Computed values

MgCd2(PO4)2 (#2) by r²SCAN -> electron density of states mass 0.44 m_e, effective density of conduction states at 300 K 7.4e+18 per cm³, distance to the next conduction band 2.46 eV, hole mass 4.9 m_e, hole density of states mass 10 m_e, effective density of valence states at 300 K 8.3e+20 per cm³